the gas-phase dissociative ionization e⁻ + PCl2(SMe) → PCl(SMe) + Cl⁺ + 2 e⁻ was studied in CCSD(T)//ωB97X-D3(BJ) (remark: not checked against measurements), where its thermodynamic energy threshold E_thr at 0 K equals 16.17 eV.
Within r2SCAN-D4//ωB97X-D3(BJ), the gas-phase dissociative electron attachment e⁻ + SiHFBr → SiHBr⁻ + F (remark: not checked against measurements) is found to have a thermodynamic energy threshold E_thr at 0 K of 3.85 eV.
the gas-phase dissociative electron attachment e⁻ + GaMe2(NC4H8) → GaMe2⁻ + NC4H8 (ligand: pyrrolidino) was studied in B2GP-PLYP-D3(BJ)//ωB97X-D3(BJ) (remark: not checked against measurements), where its thermodynamic energy threshold E_thr at 0 K equals 2.52 eV.
Within PBE0-D3(BJ)//ωB97X-D3(BJ), the gas-phase dissociative ionization e⁻ + FeCp → Fe⁺ + Cp + 2 e⁻ (remark: not checked against measurements; a ground state's spin is unsure) is found to have a thermodynamic energy threshold E_thr at 0 K of 10.34 eV.
the gas-phase dissociative ionization e⁻ + InHMe2 → InMe2 + H⁺ + 2 e⁻ was studied in ωB97M-V//ωB97X-D3(BJ) (remark: not checked against measurements), where its thermodynamic energy threshold E_thr at 0 K equals 16.50 eV.
the gas-phase dissociative ionization e⁻ + SiH3(hfac) → SiH3 + hfac⁺ (rearranged) + 2 e⁻ (hfac: hexafluoroacetylacetonato) was studied in ωB97M-V//ωB97X-D3(BJ) (remark: not checked against measurements), where its thermodynamic energy threshold E_thr at 0 K equals 14.16 eV.
Within PBE0-D3(BJ)//ωB97X-D3(BJ), dissociative electron capture by gaseous MoCl(CO)3 to give Mo(CO)3⁻ and atomic chlorine (remark: not checked against measurements) is found to have a thermodynamic energy threshold E_thr at 0 K of 2.33 eV.
Within PBE0-D3(BJ)//ωB97X-D3(BJ), the gas-phase dissociative ionization e⁻ + ZnMeI → ZnI + CH3⁺ + 2 e⁻ (remark: not checked against measurements) is found to have a thermodynamic energy threshold E_thr at 0 K of 12.95 eV.
Within B2GP-PLYP-D3(BJ)//ωB97X-D3(BJ), the gas-phase dissociative electron attachment e⁻ + Ta(allyl)Cl4 → Ta(allyl)Cl3⁻ + Cl (remark: not checked against measurements) is found to have a thermodynamic energy threshold E_thr at 0 K of 1.14 eV.
the gas-phase dissociative electron attachment e⁻ + NbO(OMe) → Nb(OMe)⁻ + O was studied in PBE0-D3(BJ)//ωB97X-D3(BJ) (remark: not checked against measurements), where its thermodynamic energy threshold E_thr at 0 K equals 6.77 eV.
the gas-phase dissociative ionization e⁻ + GaH(OH)2 → Ga(OH)2 + H⁺ + 2 e⁻ was studied in PBE0-D3(BJ)//ωB97X-D3(BJ) (remark: not checked against measurements), where its thermodynamic energy threshold E_thr at 0 K equals 16.86 eV.
Within PBE0-D3(BJ)//ωB97X-D3(BJ), the gas-phase dissociative electron attachment e⁻ + MoCpF2 → MoCpF⁻ + F (remark: not checked against measurements; a ground state's spin is unsure) is found to have a thermodynamic energy threshold E_thr at 0 K of 4.35 eV.
dissociative electron capture by gaseous CuBr2 to give CuBr + Br⁻ was studied in B2GP-PLYP-D3(BJ)//ωB97X-D3(BJ) (remark: not checked against measurements; the double hybrid and the other functionals disagree), where its thermodynamic energy threshold E_thr at 0 K equals -1.93 eV.
dissociative electron capture by gaseous C2H5Cl to give CH2ClCH2 + H⁻ (parent molecule: chloroethane) was studied in PBE0-D3(BJ)//ωB97X-D3(BJ) (remark: not checked against measurements), where its thermodynamic energy threshold E_thr at 0 K equals 3.56 eV.
dissociative electron capture by gaseous IrClBr2 to give IrBr2⁻ and atomic chlorine was studied in B2GP-PLYP-D3(BJ)//ωB97X-D3(BJ) (remark: not checked against measurements), where its thermodynamic energy threshold E_thr at 0 K equals -0.54 eV.
Within B2GP-PLYP-D3(BJ)//ωB97X-D3(BJ), the ion-pair process e⁻ + RuI2(CO)2 → [RuI2(CO)]⁻ + [CO]⁺ + e⁻ (gas phase) (remark: not checked against measurements) is found to have a thermodynamic energy threshold E_thr at 0 K of 12.71 eV.